Task: estimate the r2SCAN+rVV10 with HSE06 band edges result for cubic Laves phase MgCu2 (110) deposited on orthorhombic Ba2ZnBi2 (010) (remark: this method failed a lab check: a barrier's change between two metals on one substrate).
Answer: n-type Schottky barrier height 0.0970 eV and p-type Schottky barrier height -0.0651 eV

Q: What does r2SCAN+rVV10 give for β-ZnC2O4?
A: The shear modulus G is 40 GPa and the Young's modulus E is 98 GPa.

Q: What does r2SCAN+rVV10 give for I41/amd Mo2N(001) on I-42d AgAlSe2(101) (remark: this method failed a lab check: work of separation)?
A: The ideal work of separation (W_sep) is 1.61 J/m^2.

Task: estimate the r2SCAN+rVV10 result for R-3m Ti5Al2C3(0001) on Pnma SnSe(100) (remark: this method failed a lab check: work of separation).
Answer: ideal work of separation (W_sep) 3.10 J/m^2

Q: What does r2SCAN+rVV10 with HSE06 band edges give for a β-BeO2H2 (001)/tetragonal SnO2 (100) heterostructure?
A: The barrier height for holes going from BeO2H2 to SnO2 is 0.0598 eV and the barrier height for electrons going from SnO2 to BeO2H2 is 4.81 eV.

Q: What does r2SCAN+rVV10 give for R-3m RbDyS2(11-20) on Pm-3m SrTiO3(110), fit 2?
A: The ideal work of separation (W_sep) is 0.726 J/m^2, the d_min (film–substrate) is 2.23 Å and the dipole-induced potential shift at the interface is -0.253 eV.

Task: estimate the r2SCAN+rVV10 result for Fm-3m TiN(100) on P63/mmc BaAgSb(10-10) (remark: this method failed a lab check: work of separation).
Answer: ideal work of separation (W_sep) 0.535 J/m^2

Q: What does r2SCAN+rVV10 give for Cmcm Hf3AlN(021) on Fm-3m NaBr(100)?
A: The d_min (film–substrate) is 2.84 Å and the dipole-induced potential shift at the interface is 1.86 eV.